compound & symmetry & system & theory & quantum efficiency at 193 nm [%] & bandwidth-efficiency product [GHz] \\
\hline
LiSrLaF$_{6}$ & P3 & wavelength: 193, thickness: 1000, diameter: 30, bias: 2, gap: HSE06, bands: hse06 & a photodiode's simulation (drift-diffusion, with HSE06's gap and carriers and r2SCAN's spectrum) & 0.00 & 0.00 \\